B1 Ni2 [I4/mcm], Te at the B position (TeB), 1 out of 8 by LDA => DOS within ~0.4 eV of EF 0.606 states/eV per atom
Nb6 S8 Sn1 [P3̄] by vdW-DF-cx => DOS within ~0.4 eV of EF 0.346 states/eV per atom
ordered Cd₀.₄Zn₀.₆Te [R3m], Se at the Te position (SeTe) (site 4 of 5), 1 out of 20 by r2SCAN+D4 => substitutional energy -0.28 eV
ZrGeO4 [I41/a] by HSE06 => computed largest spacing between adjacent energy levels near the Fermi level 5.772 eV, computed HOMO-LUMO energy gap ΔEHL 5.772 eV
Al1 As4 Ga6 P3 [Cm], Cd at the Ga position (CdGa) (site 3 of 6), 1 out of 18 by LDA (remark: doubtful: it includes the strain energy of another functional's geometry) => substitutional energy 1.21 eV
ZrTiAs2 [P63mc], Mo substituting for Ti, 1 in 8 by r2SCAN+rVV10 => DOS within ~0.4 eV of EF 0.454 states/eV per atom
CaIr2Zn4 [I4/mmm] by PET-OMAD-S (machine-learned potential) => wavenumber of the lowest-lying optical phonon at the Brillouin zone centre (negative if imaginary) 83.99 cm⁻¹
Ca3 Cu1 Pd1, film with its surfaces parallel to the (010) planes, ~8 Å thick, indexed on the ordered crystal's axes, outermost Ca replaced by Sr by WC => work function Φ 1.75 eV